Formula & Space group & Method & Result \\
\hline
In4SiGe3P4 & Cm & DFT-r2SCAN & ρ 4.668 g/cm3; ⟨d_NN⟩ 2.465 Å; lattice parameter along the a axis 20.47 Å; lattice constant b 4.093 Å; unit cell dimension c 7.088 Å; β angle of the conventional unit cell 96.63 ° \\
Pd3Cd & Pm-3m & DFT-r2SCAN & ρ 11.31 g/cm3; ⟨d_NN⟩ 2.819 Å; lattice parameter along the a axis 3.987 Å; Cd-site bond length averaged over the 12 nearest neighbours 2.819 Å \\
Ti2ZrSnS8 & Cm & rVV10 & ρ 3.554 g/cm3; ⟨d_NN⟩ 2.484 Å; lattice parameter along the a axis 24.12 Å; lattice constant b 3.594 Å; unit cell dimension c 6.254 Å; β angle of the conventional unit cell 104.3 ° \\
ZrAgIn & P63/mmc & DFT-r2SCAN & ρ 8.505 g/cm3; ⟨d_NN⟩ 2.873 Å; lattice parameter along the a axis 4.757 Å; unit cell dimension c 6.255 Å; Ag-site bond length averaged over the 7 nearest neighbours 2.974 Å \\